hexagonal GaN, Sc substituting for Ga complexed with Zn substituting for Ga (ScGa–ZnGa), charge 0, spin 1/2, about Cs symmetry, nucleus: Ga with 4 N at 1.91 to 1.95 Å, 3.82 Å from the atom with the most spin, mean of 2 alike by DD-PBE0 on HSE06 geometries -> e²qQ/h for ⁶⁹Ga -6.50 MHz, integrated spin magnetization in the atom's Voronoi volume -0.001 electrons